Simulation summary

MoF6 on an amorphous HfO2 film surface with [OH] = 6.7 nm⁻², 0.84 intact molecules per nm² | r²SCAN+rVV10 (remark: partly dissociated, with a bond stretched by over 18%; one small patch, and a learned potential made the glass; a bond of the surface opens) | shortest F_ads–Hf_surf bond distance: 2.09 angstrom | shortest Mo_ads–O_surf bond distance: 1.73 angstrom | smallest H-acceptor separation among surface-donated O-H···F hydrogen bonds: 1.55 angstrom | largest Δd(Mo-F) on adsorption: 0.409 angstrom